Zr2CN in R-3m, #166 (on the lattice of Ti2CN) was studied in RPBE, where its density of electronic states g(E) within roughly 0.2 eV on either side of the Fermi level equals 0.216 states/eV per atom and its average electron speed at the Fermi level equals 9.104 10⁵ m/s.
WTiSe2Te2 in P-6m2 (+1.5% biaxial strain in the (0001) plane) was studied in r2SCAN+rVV10 (remark: doubtful: the average over energy may be far from the value at the Fermi level itself, and can even change the other way), where its density of electronic states g(E) within roughly 0.2 eV on either side of the Fermi level equals 0.487 states/eV per atom.
Within AM05, Zr3Ag3Hg2 in Pmm2, #25 is found to have a density of electronic states g(E) within roughly 0.2 eV on either side of the Fermi level of 0.615 states/eV per atom.
AgZn3 in P-6m2, #187 (+2.4% biaxial strain in the (0001) plane) was studied in DFT-r2SCAN (remark: doubtful), where its density of electronic states g(E) within roughly 0.2 eV on either side of the Fermi level equals 0.222 states/eV per atom, its average electron speed at the Fermi level equals 11.62 10⁵ m/s and its total energy per atom referenced to zero strain equals 8.863 meV atom⁻¹.
CrW2CN2 in Amm2 (-0.5% uniaxial strain along [100]) was studied in DFT-PBEsol, where its density of electronic states g(E) within roughly 0.2 eV on either side of the Fermi level equals 0.465 states/eV per atom, its total energy per atom referenced to zero strain equals 0.699 meV atom⁻¹ and its σ (uniaxial, tension positive) equals -4.485 GPa.
Re3Mn3Pt2 in P-6m2 was studied in DFT-PBEsol (remark: doubtful), where its density of electronic states g(E) within roughly 0.2 eV on either side of the Fermi level equals 0.420 states/eV per atom.
Within DFT-PBEsol, HfZrN2 in P-3m1 (+1.5% uniaxial strain along [11-20], other dimensions held) is found to have a density of electronic states g(E) within roughly 0.2 eV on either side of the Fermi level of 0.274 states/eV per atom.
CaNi2P2 in I4/mmm, #139 was studied in DFT-PBEsol, where its density of electronic states g(E) within roughly 0.2 eV on either side of the Fermi level equals 0.425 states/eV per atom, its ħω_p (directional average) equals 4.720 eV, its Drude plasma frequency for light polarized in the basal plane equals 4.343 eV, its free-carrier plasma energy in the c direction equals 5.394 eV, its ρ_0λ averaged over transport directions equals 11.99 10⁻¹⁶ Ω m² and its ρ_0λ within the basal plane equals 13.56 10⁻¹⁶ Ω m².
Within PBE+D3(BJ), In2B3N4P in R3m, #160 is found to have a density of electronic states g(E) within roughly 0.2 eV on either side of the Fermi level of 0.201 states/eV per atom.
fcc Cu was studied in DFT (LDA), where its density of electronic states g(E) within roughly 0.2 eV on either side of the Fermi level equals 0.308 states/eV per atom and its average electron speed at the Fermi level equals 10.80 10⁵ m/s.
Within DFT-PBEsol, AlCu in R-3m, #166 (+2.4% uniaxial strain along [0001], other dimensions held) is found to have a density of electronic states g(E) within roughly 0.2 eV on either side of the Fermi level of 0.305 states/eV per atom, an average electron speed at the Fermi level of 9.517 10⁵ m/s, a total energy per atom referenced to zero strain of 5.908 meV atom⁻¹ and a σ (uniaxial, tension positive) of 6.028 GPa.
CoNi3Ge2Si2 in Pm was studied in rev-vdW-DF2, where its density of electronic states g(E) within roughly 0.2 eV on either side of the Fermi level equals 0.279 states/eV per atom.
Within DFT-PBE, L10 NiFe (+1% biaxial strain in the (001) plane) is found to have a density of electronic states g(E) within roughly 0.2 eV on either side of the Fermi level of 0.652 states/eV per atom, an average electron speed at the Fermi level of 4.440 10⁵ m/s, a spin polarisation near the Fermi level of -49.71 %, a highest spin moment of any atom of 2.659 Bohr magnetons, a total energy per atom referenced to zero strain of 1.968 meV atom⁻¹ and an average in-plane normal stress (+ tensile, − compressive) of 2.866 GPa. When unstrained Fe0.5Ni0.5 (alloy, Fm-3m) is measured, the ordered moment is 2.54 μB (single crystal, for Fe, 300 K, disordered, neutron scattering).
IrCo2Al in Immm, #71 was studied in DFT (LDA) (remark: doubtful: the average over energy may be far from the value at the Fermi level itself, and can even change the other way), where its density of electronic states g(E) within roughly 0.2 eV on either side of the Fermi level equals 1.106 states/eV per atom.
Within DFT-PBEsol, NbMoN2 in P-3m1, #164 (-3% uniaxial strain along [0001], other dimensions held) is found to have a density of electronic states g(E) within roughly 0.2 eV on either side of the Fermi level of 0.367 states/eV per atom and a σ (uniaxial, tension positive) of -27.05 GPa.
WC in F-43m was studied in DFT (LDA), where its density of electronic states g(E) within roughly 0.2 eV on either side of the Fermi level equals 0.478 states/eV per atom and its average electron speed at the Fermi level equals 4.751 10⁵ m/s.
NaCl-type HgS (on the lattice of CdS) was studied in DFT-PBEsol, where its density of electronic states g(E) within roughly 0.2 eV on either side of the Fermi level equals 0.419 states/eV per atom, its average electron speed at the Fermi level equals 5.970 10⁵ m/s, its G_VRH equals 25.81 GPa, its E_VRH equals 71.39 GPa, its C11 equals 139.5 GPa and its C12 equals 82.62 GPa.
ordered Hf0.5Ti0.5Ge in Cmmm, #65 (+3% uniaxial strain along [010], other dimensions held) was studied in vdW-DF-C09, where its density of electronic states g(E) within roughly 0.2 eV on either side of the Fermi level equals 0.475 states/eV per atom, its total energy per atom referenced to zero strain equals 6.686 meV atom⁻¹ and its σ (uniaxial, tension positive) equals 3.731 GPa.
Within TPSS, ordered Hf1.5Ti1.5C2 in P3m1, #156 (at 16 GPa) is found to have a density of electronic states g(E) within roughly 0.2 eV on either side of the Fermi level of 0.394 states/eV per atom.
CaZrPd2Pb in Cmmm, #65 (at 3 GPa) was studied in rSCAN, where its density of electronic states g(E) within roughly 0.2 eV on either side of the Fermi level equals 0.475 states/eV per atom.
Within DFT-PBE, Fe2CoPt5Ni2 in P4mm, #99 (+1% biaxial strain in the (100) plane) is found to have a density of electronic states g(E) within roughly 0.2 eV on either side of the Fermi level of 1.090 states/eV per atom, a spin polarisation near the Fermi level of -52.24 %, a highest spin moment of any atom of 2.987 Bohr magnetons, a total energy per atom referenced to zero strain of 3.286 meV atom⁻¹ and an average in-plane normal stress (+ tensile, − compressive) of 3.894 GPa.
Within DFT-PBEsol, Sc2In in P6_3/mmc, #194 (-3.6% biaxial strain in the (10-10) plane) is found to have a density of electronic states g(E) within roughly 0.2 eV on either side of the Fermi level of 1.288 states/eV per atom, a total energy per atom referenced to zero strain of 25.82 meV atom⁻¹ and an average in-plane normal stress (+ tensile, − compressive) of -5.380 GPa.